Calculated properties

formula & case & method & remark & ⁶⁷Zn NQCC (C_Q) [MHz] & electric field gradient asymmetry parameter \\
\hline
InGaZnO$_4$ quenched into the amorphous state at 270 K ps⁻¹ & Zn atom (neighbours O at 1.95, 2.01, 2.04 and 2.47 Å; H at 1.70 Å; nearest metal Zn at 3.01 Å; 1.7 Å from the defect) at an O vacancy holding one H (charge +1; as H on metal; the missing O was bonded to 2 In and 2 Zn; nearest metals Zn at 1.7 Å, Zn at 2.0 Å, In at 2.1 Å, In at 3.0 Å and In at 3.5 Å) & LAK on r²SCAN geometries & such values missed their lab check; a learned potential made the glass & 11.4 & 0.75 \\